DFT results

DFT (r2SCAN) run on Ag3Au2 in P-1, (201) surface finished: WF = 4.67 eV
DFT (r2SCAN) run on Fe₆Ga₂B in Fm3̄m, (110) face finished: WF = 4.39 eV
DFT (r2SCAN) run on Ho₂HgPb₃ in Cmmm, (151) face finished: WF = 3.72 eV
DFT (r2SCAN) run on NbAl₂ in Pnma, (012) face finished: WF = 4.25 eV
r²SCAN+rVV10 run on Au2TeSe2 in C2/m, (110) surface finished: WF = 4.82 eV
DFT (PBEsol) run on LaMg2P2 in P-3m1, (10-13) surface finished: WF = 3.18 eV
r²SCAN+rVV10 run on SrNiSn₂ in Cmcm, (110) face, without spin polarization finished: WF = 3.12 eV
r²SCAN+rVV10 run on Zr₃In in P4/mmm, (102) face finished: WF = 4.30 eV